First-principles data

Task: estimate the PBE result for Ba3Sb2 (P-3m1).
Answer: ρ_calc 4.84 g/cm³ and E_coh 3.25 eV per atom

Task: estimate the r²SCAN+U result for CaScMoO4 (P4122).
Answer: ρ_calc 4.32 g/cm³ and E_hull (compound itself excluded from the hull) 25 meV atom⁻¹

Task: estimate the r2SCAN result for Ca2BiO2(AsO4) (Cmc21).
Answer: ρ_calc 5.20 g/cm³ and E_coh 4.94 eV per atom

Task: estimate the r2SCAN result for CsLuCdS3 (Cmcm).
Answer: ρ_calc 5.06 g/cm³ and E_hull (compound itself excluded from the hull) 19 meV atom⁻¹

Q: What does PBE give for ZnIn2S4 (Imma)?
A: The ρ_calc is 4.57 g/cm³ and the E_coh is 3.05 eV per atom.
Measurements on ZnIn2S4 (layered hexagonal) find a density of 4.38 g/cm³.

Q: What does r²SCAN+rVV10 give for Cs3RbSe2 (Pmc21)?
A: The ρ_calc is 4.28 g/cm³, the E_hull (compound itself excluded from the hull) is 2 meV atom⁻¹ and the E_coh is 2.74 eV per atom.

Q: What does r2SCAN give for BaYMn2O5 (P4/mmm)?
A: The ρ_calc is 5.98 g/cm³, the E_hull (compound itself excluded from the hull) is -27 meV atom⁻¹, the E_coh is 5.80 eV per atom and the total density of states (TDOS) at EF is 0.08 per eV per atom.

Task: estimate the r2SCAN result for Sc4AsP3 (R-3m).
Answer: ρ_calc 3.75 g/cm³, E_hull (compound itself excluded from the hull) 2 meV atom⁻¹, E_coh 5.31 eV per atom and total density of states (TDOS) at EF 0.11 per eV per atom

Q: What does PBEsol give for CaLuPd6Ge (R3m)?
A: The ρ_calc is 9.87 g/cm³ and the total density of states (TDOS) at EF is 0.25 per eV per atom.

Task: estimate the PBE result for BaIn4Sb4 (P-3m1).
Answer: ρ_calc 5.44 g/cm³, E_hull (compound itself excluded from the hull) 16 meV atom⁻¹, E_coh 2.76 eV per atom and total density of states (TDOS) at EF 0.009 per eV per atom

Task: estimate the r2SCAN result for Y4MgSe3S4 (Cm).
Answer: ρ_calc 3.94 g/cm³, E_hull (compound itself excluded from the hull) 63 meV atom⁻¹ and E_coh 5.27 eV per atom

Q: What does PBE give for Na2(OH)Br (P21/m)?
A: The ρ_calc is 2.26 g/cm³ and the E_coh is 3.19 eV per atom.

Q: What does r²SCAN+rVV10 give for NaGaSe2 (I-42d)?
A: The ρ_calc is 4.04 g/cm³, the E_hull (compound itself excluded from the hull) is 9 meV atom⁻¹ and the E_coh is 3.39 eV per atom.

Task: estimate the r2SCAN result for CaBi2Al2O7 (R32).
Answer: ρ_calc 5.54 g/cm³, E_hull (compound itself excluded from the hull) 80 meV atom⁻¹ and E_coh 5.20 eV per atom

Task: estimate the r²SCAN+U result for cubic BaFeO3 (Pm-3m).
Answer: ρ_calc 6.44 g/cm³, E_hull (compound itself excluded from the hull) 46 meV atom⁻¹ and total density of states (TDOS) at EF 0.17 per eV per atom
Experiment gives BaFeO3 (perovskite type) a density of 6.303 g/cm³ (X-ray cell volume).

Task: estimate the r2SCAN result for La(CN)3 (P63/m).
Answer: ρ_calc 2.61 g/cm³, E_hull (compound itself excluded from the hull) 477 meV atom⁻¹ and E_coh 6.12 eV per atom

Q: What does r²SCAN+rVV10 give for KNi2S3 (P-3m1)?
A: The ρ_calc is 3.50 g/cm³, the E_hull (compound itself excluded from the hull) is 26 meV atom⁻¹ and the E_coh is 4.07 eV per atom.

Task: estimate the r2SCAN result for delta-LiAlO2.
Answer: ρ_calc 3.53 g/cm³, E_hull (compound itself excluded from the hull) 31 meV atom⁻¹ and E_coh 5.65 eV per atom
Experiment gives it a density of 3.51 g/cm³ (δ).

Task: estimate the r²SCAN+rVV10 result for CsMgFeTe3 (Cmcm).
Answer: ρ_calc 4.88 g/cm³, E_hull (compound itself excluded from the hull) 65 meV atom⁻¹ and E_coh 3.25 eV per atom

Task: estimate the PBE result for LiYPtGe (F-43m).
Answer: ρ_calc 8.63 g/cm³, E_hull (compound itself excluded from the hull) 68 meV atom⁻¹ and E_coh 4.60 eV per atom

Task: estimate the r2SCAN result for NaCuSe (P4/nmm).
Answer: ρ_calc 4.90 g/cm³ and E_coh 3.22 eV per atom

Task: estimate the r²SCAN+D4 result for LaSI (P63mc).
Answer: ρ_calc 4.66 g/cm³ and E_hull (compound itself excluded from the hull) 128 meV atom⁻¹
Measurements on LaSI (orthorhombic, Pbca) find a density of 5.18 g/cm³ (X-ray density).

Q: What does r2SCAN give for LiCaAu2P2 (P-3m1)?
A: The ρ_calc is 7.23 g/cm³, the E_hull (compound itself excluded from the hull) is 53 meV atom⁻¹, the E_coh is 3.59 eV per atom and the total density of states (TDOS) at EF is 0.18 per eV per atom.

Task: estimate the r²SCAN+D4 result for PSI3 (P21/m).
Answer: ρ_calc 3.45 g/cm³ and E_hull (compound itself excluded from the hull) 62 meV atom⁻¹

Task: estimate the r²SCAN+U+rVV10 result for WMoCl4 (Cm).
Answer: ρ_calc 4.96 g/cm³ and E_hull (compound itself excluded from the hull) 281 meV atom⁻¹

Task: estimate the r2SCAN result for Os6GaB3 (P-6m2) (non-spin-polarized).
Answer: ρ_calc 17.45 g/cm³, E_coh 7.16 eV per atom and total density of states (TDOS) at EF 0.26 per eV per atom

Q: What does r²SCAN+D3 give for TaTe2 (R-3m)?
A: The ρ_calc is 8.87 g/cm³, the E_hull (compound itself excluded from the hull) is 39 meV atom⁻¹ and the total density of states (TDOS) at EF is 0.60 per eV per atom.
Experimentally, TaTe2 (C2/m) has a density of 9.4 g/cm³.

Task: estimate the r2SCAN result for Fe2Ge2O7 (C2/m).
Answer: ρ_calc 4.82 g/cm³, E_hull (compound itself excluded from the hull) 76 meV atom⁻¹ and E_coh 5.04 eV per atom

Task: estimate the r²SCAN+rVV10 result for Fe2CoPt (Fm-3m).
Answer: ρ_calc 11.83 g/cm³, E_hull (compound itself excluded from the hull) 115 meV atom⁻¹, E_coh 5.40 eV per atom and total density of states (TDOS) at EF 1.01 per eV per atom

Task: estimate the r2SCAN result for CsCuI2 (I-42d).
Answer: ρ_calc 4.73 g/cm³, E_hull (compound itself excluded from the hull) 57 meV atom⁻¹ and E_coh 2.73 eV per atom

Task: estimate the r2SCAN result for RbSnI3 (Pnma).
Answer: ρ_calc 4.33 g/cm³, E_hull (compound itself excluded from the hull) 8 meV atom⁻¹ and E_coh 2.58 eV per atom

Task: estimate the r2SCAN result for Li2BaPb (Fm-3m).
Answer: ρ_calc 5.61 g/cm³, E_hull (compound itself excluded from the hull) 48 meV atom⁻¹, E_coh 2.49 eV per atom and total density of states (TDOS) at EF 0.08 per eV per atom